r²SCAN+rVV10 gives SiHMe3 adsorbed on fluorinated α-Al2O3(0001), with 15.3 bridging F per nm² (intact molecule, surface coverage 0.73 nm^-2) (remark: not checked against measurements) an adsorption energy (negative if bound) of -0.27 eV.
HSE06-D3//r²SCAN+rVV10 gives HfI4 adsorbed on amorphous SiO2 with 4.1 F per nm² (intact molecule, surface coverage 0.69 nm^-2) (remark: not checked against measurements; one small patch, and a learned potential made the glass; the surface is metastable, as it has a lower form) an adsorption energy (negative if bound) of -0.87 eV.
optB88-vdW//rev-vdW-DF2 predicts that AlH2(Me-amd) adsorbed on Al/Sc-terminated Al3Sc(111) (Me-amd: N,N'-dimethylacetamidinate) (remark: the same calculation in rev-vdW-DF2 missed its lab check; some starts fell apart, so it may be short-lived) has an adsorption energy (negative if bound) of -1.49 eV and a formation energy (against Al(s), CH4(g), NH3(g) and H2(g)) of 2.34 eV.
r²SCAN+rVV10//rev-vdW-DF2 gives Si-terminated PtSi(011) slab (axes b < a < c) carrying adsorbed PtF2 (remark: the same calculation in rev-vdW-DF2 missed its lab check; some starts fell apart, so it may be short-lived) an adsorption energy (negative if bound) of -3.60 eV and a formation energy (against Pt(s), HF(g) and H2(g)) of 1.05 eV.
RPBE-D3//r²SCAN+rVV10 predicts that clean p(2×2) Si(100) with tilted (buckled) surface dimers and adsorbed NF3 (intact molecule, surface coverage 0.85 nm^-2) (remark: the same calculation in r2SCAN+rVV10 missed its lab check; at best metastable, as a reacted form is lower in r2SCAN+rVV10) has an adsorption energy (negative if bound) of -0.01 eV.
r²SCAN+rVV10 predicts that atomic O adsorbed on bare tetragonal W2N(001), of the β-Mo2N type (adsorbate loading of 0.68 per nm²) (remark: this method missed its lab check; the surface is metastable, as it has a lower form) has an adsorption energy (negative if bound) of -6.69 eV and an adsorption energy (against half a free O2 molecule) of -3.86 eV.
RPBE//rev-vdW-DF2 predicts that HCl/NiSi2(111) (Si-terminated) (remark: the same calculation in rev-vdW-DF2 missed its lab check) has an adsorption energy (negative if bound) of 0.01 eV.
HSE06-D3//r²SCAN+rVV10 gives acetylacetone (enol) adsorbed on GaN(0001), with OH on three in four of the top Ga atoms and H2O on the rest (intact molecule, surface coverage 0.95 nm^-2) (remark: not checked against measurements; the slab has an unscreened polarization field; the surface is metastable, as it has a lower form) an adsorption energy (negative if bound) of -0.69 eV.
ωB97M-V//r²SCAN+rVV10 predicts that SiCl4 adsorbed on β-Si3N4(0001) with 6.0 F and 6.0 NH per nm² (coverage 0.67 per nm², intact) (remark: not checked against measurements) has an adsorption energy (negative if bound) of -0.42 eV.
optB88-vdW//rev-vdW-DF2 predicts that Ru(acac)3 adsorbed on Al-terminated RuAl(100) (acac: acetylacetonate) (remark: the same calculation in rev-vdW-DF2 missed its lab check) has an adsorption energy (negative if bound) of -3.85 eV and a formation energy (against Ru(s), CH4(g), H2O(g) and H2(g)) of 12.56 eV.
r²SCAN+rVV10 predicts that H2Se adsorbed on Ru(0001), with a quarter layer of O in hcp hollows (2×2) (coverage 0.99 per nm², intact) (remark: not checked against measurements; at best metastable, as a reacted form is lower in r2SCAN+rVV10) has an adsorption energy (negative if bound) of -1.45 eV.
r²SCAN+rVV10 predicts that SiCl4 adsorbed on amorphous HfO2 with 6.7 F per nm² (intact molecule, surface coverage 0.84 nm^-2) (remark: not checked against measurements; one small patch, and a learned potential made the glass; the surface is metastable, as it has a lower form; at best metastable, as a reacted form is lower in r2SCAN+rVV10) has an adsorption energy (negative if bound) of -0.76 eV.
optB88-vdW//rev-vdW-DF2 gives MoO2Br2 adsorbed on Mo(110) precovered with 10.7 H per nm² (1.12 nm² cell) (remark: the same calculation in rev-vdW-DF2 missed its lab check on clean surfaces; it may split as it lands) an adsorption energy (negative if bound) of -4.33 eV and a change in adsorption energy from the clean surface (positive if weaker) of 1.04 eV.
r²SCAN+rVV10 predicts that SiMe3(OMe) adsorbed on bare β-Mo2N(001) (coverage 0.69 per nm², intact) (remark: this method missed its lab check; the surface is metastable, as it has a lower form) has an adsorption energy (negative if bound) of -1.29 eV.
r²SCAN+rVV10 predicts that CF3 adsorbate on a clean TiN(100) substrate (intact molecule, surface coverage 0.86 nm^-2) (remark: this method missed its lab check) has an adsorption energy (negative if bound) of -2.72 eV.
HSE06-D3//r²SCAN+rVV10 gives SiH4 adsorbed on hydroxylated rutile SnO2(110), with 4.7 terminal OH and 4.7 bridging OH per nm² (coverage 0.78 per nm², intact) (remark: not checked against measurements; depends on the slab's thickness) an adsorption energy (negative if bound) of -0.31 eV.
rev-vdW-DF2 gives Ir(EtCp)(CO)2 adsorbed on Ir(111) (remark: this method missed its lab check) an adsorption energy (negative if bound) of -3.63 eV and a formation energy (against Ir(s), CH4(g), H2O(g) and H2(g)) of 7.78 eV.
r²SCAN+rVV10 predicts that WF6 on O-precovered W(110) (half monolayer, threefold hollows, 2×1 periodicity) (intact molecule, surface coverage 0.88 nm^-2) (remark: not checked against measurements) has an adsorption energy (negative if bound) of -0.65 eV.
RPBE-D3//r²SCAN+rVV10 gives NH2 adsorbed on a free-standing hexagonal BN monolayer (intact molecule, surface coverage 0.74 nm^-2) (remark: not checked against measurements) an adsorption energy (negative if bound) of -0.15 eV.
r²SCAN+rVV10 predicts that Ni(acac)2 adsorbed on bare Cu(111) (coverage 0.67 per nm², intact) (remark: this method missed its lab check) has an adsorption energy (negative if bound) of -1.89 eV.
RPBE-D3//r²SCAN+rVV10 predicts that MeOH adsorbed on a free monolayer of WS2 (intact molecule, surface coverage 0.72 nm^-2) (remark: not checked against measurements) has an adsorption energy (negative if bound) of -0.22 eV.
r²SCAN+rVV10 gives CO2 adsorbate on hydroxylated hexagonal wurtzite ZnO(10-10) with surface densities of 3.0 nm⁻² terminal OH, 3.0 nm⁻² bridging OH and 3.0 nm⁻² H2O (intact molecule, surface coverage 0.75 nm^-2) (remark: not checked against measurements; at best metastable, as a reacted form is lower in r2SCAN+rVV10) an adsorption energy (negative if bound) of -0.39 eV.
rev-vdW-DF2 gives SiF3CH3* on Si-terminated t-WSi2(112) (remark: this method missed its lab check) an adsorption energy (negative if bound) of -0.30 eV and a formation energy (against CH4(g), SiH4(g), HF(g) and H2(g)) of -4.16 eV.
rev-vdW-DF2 gives AlH3(N(CH3)3) adsorbed on Al-terminated θ-CuAl2(001) (remark: this method missed its lab check) an adsorption energy (negative if bound) of -1.75 eV and a formation energy (against Al(s), CH4(g), NH3(g) and H2(g)) of 0.86 eV.